First-principles data

Formula & Case & Theory & Remark & rms deviation of per-atom initial-state O 1s shifts from their mean [eV] & Lowest O 1s core-electron binding energy (CEBE) shift from the site average in the initial-state picture [eV] & Initial-state EB,max − ⟨EB⟩ for the O 1s level of these atoms [eV] \\
\hline
amorphous In-Ga-O with In:Ga = 3:1 & 108 O atoms, melt-quench model no. 5, without defects & r²SCAN & not checked against measurements; a learned potential made the glass & 0.36 & -0.96 & 0.95 \\